Simulation summary

HSE03 run on MgCdCu4O6 [Pmm2] finished: energy of mixing ΔE_mix (reference states: MgCu2O3 and CdCu2O3, both in space group Pmmn) = 8.886 meV per atom